Computed values

Crystal	Space group	Functional	V/N [Å3/atom]
La₂Ag₃ intermetallic	Fdd2, #43	r2SCAN	25.7
BaCa₂Zn intermetallic	Immm, #71	r2SCAN	38.3